Computed values

According to DFT (LDA), CaNi3 in R-3m has a density of states within about 0.2 eV of the Fermi energy of 0.958 states/eV per atom and a mean Fermi velocity ⟨vF⟩ of 2.793 10⁵ m/s.
According to PBEsol+SOC, CuMoZr2 in Fm-3m has a density of states within about 0.2 eV of the Fermi energy of 0.744 states/eV per atom and a mean Fermi velocity ⟨vF⟩ of 4.044 10⁵ m/s.